r²SCAN+rVV10 gives the reaction C2H3O2* + H* → AcOH at a full inhibitor layer of acetic acid (bound by AcOH + OH* → C2H3O2* + H2O; 3.4 per nm²) on amorphous SiO2 with 4.1 OH per nm² (1.45 nm² cell) (remark: one patch of a glass that a learned potential made; the slab has a lower form) a H–O separation at the saddle point for the bond that forms of 1.11 Å, an O–Si separation at the saddle point for the bond that forms of 2.01 Å, an O–H separation at the saddle point for the bond that breaks of 1.34 Å, an O–Si separation at the saddle point for the bond that breaks of 1.78 Å, a lower limit on the imaginary-mode wavenumber at the TS of 643 cm⁻¹ and a ΔE_ZPE‡ of -0.12 eV.